Computed values

CdCr2O5 (Cmcm) / PBE+U / mean atomic volume 12.4 Å³ per atom
BiFeO₆PbTi (Imm2, No. 44), +3% biaxial strain in the (001) plane, other dimensions held / DFT-PBEsol / largest on-site spin moment 3.873 μ_B / energy relative to the unstrained structure 17.85 meV atom⁻¹ / mean in-plane stress σ∥ (positive = tensile) 7.113 GPa